DFT results

| Formula | Symmetry | System | Functional | Remark | Result |
|---|---|---|---|---|---|
| Ca2TiNi3As4 | C222 | P substituting for As (site 2 of 3), 1 in 12 | PBEsol+DMFT | - | largest lasting moment of a d shell in the paramagnet 0.256 μB; largest instantaneous moment of a d shell 1.651 μB |
| BaLaF$_5$ | C2/c, #15 | neutral fluorine vacancy (3-fold site), 28-atom host supercell, chemical potentials taken from the elemental phases | r2SCAN | - | defect formation energy 6.67 eV |
| BeCu2Br4 | I-42m | Se substituting for Br, 1 in 20 | r2SCAN | - | substitution energy 1.17 eV |
| LaMn$_2$GeSi | I4mm, #107 | - | r2SCAN | doubtful | volume 19.5 Å³ per atom |